Computed values

formula  symmetry  method  bulk modulus [GPa]
BaLaPd2P2  P-3m1  DFT (PBEsol)  91
GaGeIO6  P312  DFT (PBEsol)  108
In2AlNSb2  P3m1  HSE06 hybrid DFT  58
Zr3Se5Te  P3m1  rVV10  34
NaLiSn2Br6  R3  DFT (PBEsol)  18
Ti2Al2CN  Imm2  MACE-MPA-0 (machine-learned potential)  167
ordered W1.5Mo1.5Al  Pmm2  MACE-MPA-0 (machine-learned potential)  287
Zr3CoNi2Al3  P-62m  PET-OMat-S (machine-learned potential)  132
Hg3Ga3Te2SeI3  P31m  DFT-LDA  24
Zr2RuZn  P4/mmm  DFT (PBEsol)  149
Ag2TeI6  P-31m  MACE-MPA-0+D3(BJ) (machine-learned potential)  14
Ir2CoAl3  P-3m1  SevenNet-l3i5 (machine-learned potential)  231
ZnTl2SiP4  I-42m  B3LYP+SOC  63
SrCd2F6  P-31m  vdW-DF3-opt2  57
SnPbC3Si3  Pm  HSE12s  61
Au2SiBi2  P21/m  r2SCAN meta-GGA  55
BeInAlSe2S2  C2  MACE-MPA-0 (machine-learned potential)  47
Zr2VB4  Immm  PET-OMAD-S (machine-learned potential)  196
Rb2LaBiTe2S2  P2/m  DFT (PBEsol)  31
Cd3Zn2SeTe4  R3m  DFT (PBEsol)  46
SrCaPb2O6  Pmc21  HSE06 hybrid DFT  132
TiRhCu2  I4/mmm  MACE-MPA-0 (machine-learned potential)  189
Rb2LaBiS4  P2/m  PET-OMAD-S (machine-learned potential)  38
Ge3Se5O  P1  SevenNet-0 (machine-learned potential)  25